* NiSi (Pnma, #62), hafnium dopant on a silicon site, rich limits set by the pure elements or spontaneous vacancies, ignoring other compounds: DFT (r2SCAN) (remark: not checked against measurements) dissolution energy of Hf from bulk Hf (Ni-rich) -0.21 eV, dissolution energy of Hf from bulk Hf (Si-rich) 0.74 eV
* amorphous In-Ga-Zn-O (In:Ga:Zn = 1:1:2), O atom (of a hydroxyl; neighbours Zn at 2.08 Å (which has 4 O), Zn at 2.11 Å (4 O), In at 2.13 Å (5 O); H at 0.988 Å; 0.99 Å from the defect) at interstitial H (charge +1; as a hydroxyl; nearest metals Zn at 2.4 Å, Zn at 2.6 Å, Ga at 2.6 Å, In at 2.8 Å and Ga at 2.8 Å): LAK on r2SCAN geometries (remark: such values missed their lab check; a learned potential made the glass) oxygen-17 quadrupolar coupling C_Q -5.03 MHz, quadrupolar asymmetry parameter η$_Q$ 0.18